Crystal  Symmetry  Case  Functional  Remark  Result
tetragonal Ba5Sr4  I4/mmm  neutral Sr antisite on the Ba site (next to 4 Ba and 4 Sr), 27-atom cell, Ba-rich  PET-MAD-S 1.6 (machine-learned potential)  -  energy of formation 0.00 eV
Bi2STeI2  -  neutral S-on-Te antisite in a sheet, 36-atom cell  HSE06 hybrid DFT  -  computed largest spacing between adjacent energy levels near the Fermi level 2.029 eV; computed energy gap between occupied and unoccupied states 2.029 eV
TiNi4  I4/m  (110) surface, 11.9 Å film  HSE12s  doubtful: it includes the strain energy of another functional's geometry  surface formation energy 2.19 J/m2
MnFeAu8Zn6  I4/mmm  -  GGA-PBEsol  -  DOS near EF (about ±0.4 eV) 0.427 states/eV per atom; spin polarisation near the Fermi level -34.63 %; highest spin magnetic moment among all atomic sites 3.671 μ_B; enthalpy of mixing ΔH_mix from the P4/mmm end members MnAu4Zn3 and FeAu4Zn3 3.210 meV atom⁻¹
hexagonal Sc2Co3Pt  P63/mmc  neutral Co antisite on the Pt site, 36-atom cell  GGA-PBEsol  -  DOS near EF (about ±0.4 eV) 1.047 states/eV per atom; spin polarisation near the Fermi level -29.68 %; total spin moment per cell 16.6 μ_B; highest spin magnetic moment among all atomic sites 1.109 μ_B
rhombohedral AgCrTe2(11-20) surface  R-3m  3.9 Å film  HSE06 hybrid DFT  -  computed Eg 0.00 eV
C54 RuAl2(010) surface  -  6.0 Å film  HSE03  doubtful  workfunction 4.81 eV
ZnAs2  P43212  (001) surface, 4.8 Å film  HSE06 hybrid DFT  -  average nearest-neighbour interatomic distance 2.416 angstrom; film thickness (nucleus to nucleus) 3.088 angstrom; minimum distance between any two atoms 2.405 angstrom